DFT results

Q: What does r2SCAN+D3(BJ)-ATM give for Si4C3Ge in Pm ((001) in-plane biaxial strain of -2%)?
A: The density of states within about 0.2 eV of the Fermi energy is 0.109 states/eV per atom.

Q: What does PBEsol give for Li2TaOsSe6 in R3?
A: The DOS at the Fermi level is 0.720 states/eV per atom.

Q: What does PBEsol give for SnGe in P63mc?
A: The unit-cell parameter a is 4.311 Å, the lattice parameter c is 7.091 Å, the density ρ is 5.567 g/cm³ and the average distance from each atom to its closest neighbor is 2.643 Å.

Q: What does SevenNet-0 (machine-learned potential) give for Ag2NiSn in Pmm2 (remark: without LO-TO splitting)?
A: The maximum zone-center phonon frequency (no LO-TO splitting) is 181 cm-1.

Q: What does PBEsol give for CaLaPd4Ge4 in C2/m?
A: The minimum distance from Ge to its nearest neighbors is 2.452 Å and the longest center-to-vertex distance in the Ge coordination polyhedron is 2.542 Å.

Q: What does LDA give for Cs2RbTaO8 in I-42m ((001) in-plane biaxial strain of +1%)?
A: The calculated minimum vertical band gap is 3.579 eV.

Task: estimate the r2SCAN result for ScYTa2O8 in C2.
Answer: calculated minimum vertical band gap 4.491 eV

Task: estimate the PBE result for Mg5ZnO6 in P31m (+0.75% shear strain between [11-20] and [0001]).
Answer: average distance from each atom to its closest neighbor 1.988 Å, minimum distance from Mg to its nearest neighbors 1.982 Å and longest center-to-vertex distance in the Mg coordination polyhedron 2.004 Å

Q: What does PBE give for Pb2SnSe2Te in Imm2 (remark: doubtful: it includes the strain energy of another functional's geometry)?
A: The ΔH_f is -0.43 eV atom⁻¹.

Task: estimate the PET-OMat-S (machine-learned potential) result for KLaHf2O6 in Pmm2.
Answer: Hill shear modulus 82.03 GPa, Young's modulus E in the Hill approximation 207.0 GPa, Poisson's ratio ν_H in the Hill approximation 0.262, longitudinal wave velocity of the polycrystalline aggregate 5.844 km s⁻¹, v_t (polycrystal) 3.321 km s⁻¹ and θ_D from elastic constants 455.1 K

Q: What does MS2 give for TiReS2Te2 in P-6m2 (remark: doubtful: it includes the strain energy of another functional's geometry)?
A: The ΔH_f is -0.56 eV atom⁻¹.

Q: What does PBE give for CoCu in Pm-3m?
A: The magnetic moment per atom is 0.75 μB per atom.

Q: What does r2SCAN give for GeSi2C2Sn in Imm2 (+0.75% biaxial strain in the (010) plane)?
A: The density of states within about 0.2 eV of the Fermi energy is 0.236 states/eV per atom, the elastic strain energy is 1.489 meV atom⁻¹ and the mean in-plane stress (negative in compression) is 2.069 GPa.

Task: estimate the RPBE result for NaTi2CAs in P4mm (under uniaxial strain of -2.4% in the [100] direction).
Answer: volume 20.3 A^3/atom

Q: What does PET-OMat-S (machine-learned potential) give for ZrPdAuIn in P4mm?
A: The bulk elastic modulus is 89 GPa.

Task: estimate the rSCAN result for a 2D form of MoSeTe (in-plane strain: -0.75%, biaxial) (remark: doubtful: the gap is so narrow that the bands may be crossed or inverted).
Answer: calculated minimum vertical band gap 0.384 eV

Task: estimate the PBE result for Fe3Co4Ni2Sn3 in P-3m1.
Answer: volume 13.5 A^3/atom

Q: What does PBE give for Mn7Zn6Ge2 in Fd-3m?
A: The ΔH_f is 0.07 eV atom⁻¹.

Task: estimate the r2SCAN result for cubic KPbCl3.
Answer: CBM effective mass 0.28 m₀

Task: estimate the LAK result for ordered Sn0.5Ge0.5O2 in Pmn2_1.
Answer: CBM effective mass 0.21 m₀

Q: What does optB88-vdW give for InB4N5 in R3m?
A: The ΔH_f is -0.64 eV atom⁻¹.

Q: What does PBE give for Pd3Cu3Sn2 in R-3m (on the lattice of Ni3Cu3Sn2)?
A: The density of states within about 0.2 eV of the Fermi energy is 0.319 states/eV per atom.

Task: estimate the PBE result for wurtzite MgO in P63mc.
Answer: calculated band gap E_g 3.50 eV
As measured, MgO (Fm-3m) has a band gap of 7.8 eV (direct).

Q: What does PET-OMAD-S (machine-learned potential) give for ordered ZnSe0.25Te0.75 in P3m1?
A: The bulk elastic modulus is 51 GPa.